At the RPBE//rev-vdW-DF2 level, HF* → F* + H* on Rh(100) shows an activation energy (Ea) relative to the adsorbed reactant state of 0.63 eV and an ETS relative to the gas-phase reactant of 0.60 eV.
At the RPBE//rev-vdW-DF2 level, the dissociation of adsorbed Co(CH₂CHCH₂)(CO)₃ into adsorbed Co(CO)₃ and CH₂CHCH₂ on the Si-terminated CoSi₂(111) surface precovered with 16.1 silicon atoms per nm² (cell cross-section 1.49 nm^2) shows an activation energy (Ea) relative to the adsorbed reactant state of 1.44 eV and an ETS relative to the gas-phase reactant of 1.39 eV.
At the RPBE//rev-vdW-DF2 level, the reaction SiH3CH3* → CH3* + SiH3* on Si-terminated Mo3Si(110) precovered with 3.7 PF3 per nm² (1.35 nm² cell) (remark: the layer rearranges into a higher form than its reference, and a lower one may exist; the reactant is unbound in this method, so this means little) shows an activation energy (Ea) relative to the adsorbed reactant state of 1.35 eV.
At the RPBE//rev-vdW-DF2 level, the reaction CH3CH2CH2* → CH3CHCH2* + H* on Al/Cu-terminated η2-CuAl(001) (axes b < c < a) shows an activation energy (Ea) relative to the adsorbed reactant state of 1.25 eV.
According to optB88-vdW//rev-vdW-DF2, bond cleavage in CH₃OH* yielding CH₃O* and H* on the (211) facet of Ir after preadsorption of 1.6 C5H4Et per nm² (cell cross-section 1.82 nm^2) (remark: the same calculation in rev-vdW-DF2 missed its lab check on clean surfaces' barriers) has an activation energy (Ea) relative to the adsorbed reactant state of 0.42 eV and a reverse reaction barrier with respect to separately adsorbed products of 1.22 eV.
According to RPBE//rev-vdW-DF2, the reaction AlCl3* → AlCl2* + Cl* on Al/Ni-terminated NiAl(110) precovered with 3.0 (EtCp) per nm² (1.64 nm² cell) has an activation energy (Ea) relative to the adsorbed reactant state of 0.37 eV.
At the r²SCAN+rVV10//rev-vdW-DF2 level, I transfer from adsorbed SiBrI₃ to the Mo/Si-terminated tetragonal MoSi₂(110) surface to give SiBrI₂* and I* (remark: the same calculation in rev-vdW-DF2 missed its lab check; the barrier may be too low, as DFT didn't follow the whole path) shows an activation energy (Ea) relative to the adsorbed reactant state of 0.32 eV and an ETS relative to the gas-phase reactant of -2.72 eV.
According to rev-vdW-DF2, the reaction Ru(dmpd)2* → Ru(CH3C(CH)CHC(CH2)CH3)(dmpd)* + H* on Ru(0001) precovered with 5.0 H per nm² (1.59 nm² cell, dmpd: 2,4-dimethylpentadienyl) (remark: this method missed its lab check on clean surfaces' barriers; the search may have missed a lower arrangement of the layer) has an activation energy (Ea) relative to the adsorbed reactant state of 0.22 eV and a ΔEa,app (covered − clean), with gas-phase reference states of 0.12 eV.
At the r²SCAN+rVV10//rev-vdW-DF2 level, *Si₃H₈ decomposition to *SiH₃SiH₂ + *SiH₃ over the Si-terminated (101̄2) facet of NbSi₂ already covered by 5.2 I adatoms per nm² (cell cross-section 1.53 nm^2) (remark: the same calculation in rev-vdW-DF2 missed its lab check on clean surfaces' barriers; an adsorbed state may be short-lived; DFT didn't follow the whole path) shows an activation energy (Ea) relative to the adsorbed reactant state of 0.95 eV.
According to RPBE//rev-vdW-DF2, the reaction HfH(cyclo[CCHCHCHCH])Cp(NH)Cl* → HfH(cyclo[CCHCHCHCH])CpCl* + NH* on Hf/N-terminated HfN(100) (remark: the barrier may be too low, as DFT didn't follow the whole path) has an activation energy (Ea) relative to the adsorbed reactant state of 2.19 eV.
According to rev-vdW-DF2, the reaction Al(CH3CH(CH2)CH3)2F* → Al(CH3CH(CH2)CH3)F* + CH3CH(CH2)CH3* on Al-terminated D023-ZrAl3(110) (remark: this method missed its lab check) has an activation energy (Ea) relative to the adsorbed reactant state of 0.02 eV and an ETS relative to the gas-phase reactant of -1.76 eV.
At the optB88-vdW//rev-vdW-DF2 level, the reaction Al(EtCp)Cl2* → Al(EtCp)Cl* + Cl* on Al/Ru-terminated RuAl(110) (remark: the same calculation in rev-vdW-DF2 missed its lab check; an adsorbate's ring lies on the surface, and has nearly left its metal) shows an activation energy (Ea) relative to the adsorbed reactant state of 0.43 eV.
According to r²SCAN+rVV10//rev-vdW-DF2, the reaction SiH3Cl* → SiH3* + Cl* on Ni/Si-terminated NiSi(111) precovered with 0.6 iPr-dad per nm² (1.54 nm² cell, iPr-dad: 1,4-diisopropyl-1,4-diazabutadiene) (remark: the same calculation in rev-vdW-DF2 missed its lab check on clean surfaces' barriers; an adsorbed state may be short-lived; the saddle is mainly another motion than the bond's breaking; further bonds break past the saddle) has an activation energy (Ea) relative to the adsorbed reactant state of 0.11 eV.
At the r²SCAN+rVV10//rev-vdW-DF2 level, the surface reaction CH₃CH₂OH_ads → CH₃CHOH_ads + H_ads on Mo(110) with 10.7 × 10¹⁴ cm⁻² of preadsorbed CO (cell cross-section 1.12 nm^2) (remark: the same calculation in rev-vdW-DF2 missed its lab check on clean surfaces' barriers) shows an activation energy (Ea) relative to the adsorbed reactant state of 1.05 eV and an ETS relative to the gas-phase reactant of 0.33 eV.
At the r²SCAN+rVV10//rev-vdW-DF2 level, the decomposition of Si₂Cl₆* to SiCl₂SiCl₃* + Cl* over silicon-terminated C54 TiSi₂(111) with additional preadsorbed silicon (8.8 atoms/nm²) (cell cross-section 1.36 nm^2) (remark: the same calculation in rev-vdW-DF2 missed its lab check on clean surfaces' barriers; DFT didn't follow the whole path) shows an activation energy (Ea) relative to the adsorbed reactant state of 0.55 eV, a reverse reaction barrier with respect to separately adsorbed products of 1.27 eV, an ETS relative to the gas-phase reactant of 0.02 eV and a ΔEa,app (covered − clean), with gas-phase reference states of -0.04 eV.
According to r²SCAN+rVV10//rev-vdW-DF2, the elementary step SiH₃Cl* → SiH₂Cl* + H* on the Si-terminated (101̄2) surface of TaSi₂ at a preadsorbed Si coverage of 11.8 nm⁻² (cell cross-section 1.53 nm^2) (remark: the same calculation in rev-vdW-DF2 missed its lab check on clean surfaces' barriers) has an activation energy (Ea) relative to the adsorbed reactant state of 0.49 eV, a reverse reaction barrier with respect to separately adsorbed products of 1.82 eV and an ETS relative to the gas-phase reactant of 0.07 eV.
At the optB88-vdW//rev-vdW-DF2 level, the splitting of adsorbed CH into C and H adatoms on Si/Ti-terminated Ti₅Si₃(0001) (remark: the same calculation in rev-vdW-DF2 missed its lab check; the program warned about an electronic state) shows an activation energy (Ea) relative to the adsorbed reactant state of 0.89 eV.
At the optB88-vdW//rev-vdW-DF2 level, loss of one Cl atom from adsorbed Al(C₂H₅)Cl₂ to the surface, forming Al(C₂H₅)Cl* and Cl*, on Al-terminated Ni₂Al₃(101̄1) (remark: the same calculation in rev-vdW-DF2 missed its lab check) shows an activation energy (Ea) relative to the adsorbed reactant state of 0.37 eV and an ETS relative to the gas-phase reactant of -2.14 eV.
According to r²SCAN+rVV10//rev-vdW-DF2, the bond scission of adsorbed SiHF₃ that gives SiF₃* and H* on platinum (111) (remark: the same calculation in rev-vdW-DF2 missed its lab check; the path may rise further; it probably has a faster way to split; only an estimate, as no saddle converged) has an activation energy (Ea) relative to the adsorbed reactant state of 0.28 eV and an ETS relative to the gas-phase reactant of -0.06 eV.
According to RPBE//rev-vdW-DF2, the surface step CHNH₂* → NH₂* + CH* on aluminum/copper-terminated θ-CuAl₂(101) has an activation energy (Ea) relative to the adsorbed reactant state of 1.08 eV.
According to RPBE//rev-vdW-DF2, the reaction NiCl* → Ni* + Cl* on Ni-terminated δ-Ni2Si(100) (axes b < a < c) precovered with 15.3 Si per nm² (cell cross-section 1.05 nm^2) (remark: a bond is so stretched that an adsorbate may be little more than its pieces; the barrier may be far too high, as the path may not begin at the reactant's lowest pose) has an activation energy (Ea) relative to the adsorbed reactant state of 0.51 eV.
According to r²SCAN+rVV10//rev-vdW-DF2, the reaction Si2H6* → 2 SiH3* on Co/Si-terminated CoSi(100) precovered with 13.7 Si per nm² (cell cross-section 1.17 nm^2) (remark: the same calculation in rev-vdW-DF2 missed its lab check on clean surfaces' barriers; the slab's lower magnetic state isn't used) has an activation energy (Ea) relative to the adsorbed reactant state of 0.96 eV, a reverse reaction barrier with respect to separately adsorbed products of 2.27 eV and an ETS relative to the gas-phase reactant of 0.56 eV.
At the r²SCAN+rVV10//rev-vdW-DF2 level, Rh(CH₂CHCH₂)(CO)₂(ads) → Rh(CH₂CHCH)(CO)₂(ads) + H(ads) on RhSi(011) (MnP structure, b < a < c), Si termination, Si precoverage 12.6 nm⁻² (cell cross-section 1.58 nm^2) (remark: the same calculation in rev-vdW-DF2 missed its lab check on clean surfaces' barriers; an adsorbed state may be short-lived; the surface itself rearranges; the search may have missed a lower arrangement of the layer) shows an activation energy (Ea) relative to the adsorbed reactant state of 1.16 eV.
According to r²SCAN+rVV10//rev-vdW-DF2, SiCl₃N(CH₃)₂(ads) → SiCl₂N(CH₃)₂(ads) + Cl(ads) on HfSi(210) (Si termination, b < c < a setting) (remark: the same calculation in rev-vdW-DF2 missed its lab check) has an activation energy (Ea) relative to the adsorbed reactant state of 0.18 eV and an ETS relative to the gas-phase reactant of -0.82 eV.